At the r²SCAN+rVV10 level, K2GeSe3 (P21/c) shows a bulk modulus of 15 GPa.

According to r²SCAN+rVV10, NaSrZr2Zn6 (R3m) has a bulk modulus of 36 GPa.

At the r²SCAN+rVV10 level, La3GeTe2 (I4/mmm) shows a bulk modulus of 59 GPa.

According to r²SCAN+U, Li2Zn11Ni9Al2O24 (P-3m1) has a bulk modulus of 192 GPa.

At the DFT (r2SCAN) level, La4Ti3O12 (P-3) shows a bulk modulus of 149 GPa.

According to r²SCAN+U, Tl4WO5 (I4) has a bulk modulus of 43 GPa.

According to DFT (r2SCAN), ordered Mg0.2Zn0.8Co2Si (I4/m) has a bulk modulus of 203 GPa.

According to DFT (r2SCAN), post-perovskite CaPtO3 has a bulk modulus of 170 GPa.

According to r²SCAN+U+rVV10, Cs2Ni5Mn2Al2O14 (P-1) has a bulk modulus of 78 GPa.

According to DFT (r2SCAN), Ti3NbN4 (Cmmm) has a bulk modulus of 304 GPa.

According to DFT (r2SCAN), KAg3Ru2(SO4)6 (P-1) has a bulk modulus of 30 GPa.

At the DFT (r2SCAN) level, WCo5 (P63/mmc) shows a bulk modulus of 258 GPa.